Compound & Symmetry & Functional & Energy of formation [eV/atom] \\
\hline
RuCoAl2 & P4/mmm & LAK & -0.6 \\